We ran r²SCAN on the 78 O atoms in a-Ga-Zn-O (cation ratio Ga:Zn = 1:5) (no defects, quench #6) (remark: not checked against measurements; a learned potential made the glass) and found that its initial-state O 1s XPS shift (std. dev. over atoms) is 0.33 eV, its lowest O 1s core-electron binding energy (CEBE) shift from the site average in the initial-state picture is -0.55 eV and its highest initial-state O 1s core-level shift (CLS) with respect to the atoms' mean binding energy is 0.97 eV.